Computed values

an isolated pair of neutral B and Fe atoms, lowest electronic state found, spin-unrestricted; scalar-relativistic r2SCAN; expectation value of S² at a separation of 0.1 Å: 0.75; expectation value of S² at a separation of 0.125 Å: 0.75; expectation value of S² at a separation of 0.15 Å: 0.75; expectation value of S² at a separation of 0.2 Å: 0.75; expectation value of S² at a separation of 0.25 Å: 0.75; expectation value of S² at a separation of 0.3 Å: 0.75
an isolated pair of neutral B and Tl atoms, lowest electronic state found, spin-unrestricted; scalar-relativistic r2SCAN; expectation value of S² at a separation of 1.1 Å: 2.01; expectation value of S² at a separation of 1.2 Å: 2.01; expectation value of S² at a separation of 1.3 Å: 2.01; expectation value of S² at a separation of 1.4 Å: 2.01; expectation value of S² at a separation of 1.5 Å: 2.02; expectation value of S² at a separation of 1.6 Å: 2.01